Computed values

## PtCuAg (P3m1)
DFT (r2SCAN) results
absorptive part of the interband relative permittivity at 0.5 eV: 40
absorptive part of the interband relative permittivity at 0.75 eV: 43
absorptive part of the interband relative permittivity at 1 eV: 39
absorptive part of the interband relative permittivity at 1.25 eV: 21
absorptive part of the interband relative permittivity at 1.5 eV: 17
absorptive part of the interband relative permittivity at 2 eV: 14

## HoSe$_2$ (P4/nmm)
DFT (r2SCAN) results
C$_{11}$: 140 GPa
C$_{12}$: 73.6 GPa
C$_{13}$: 43.8 GPa
C$_{33}$: 162 GPa
C$_{44}$: 40.4 GPa
C$_{66}$: 30.9 GPa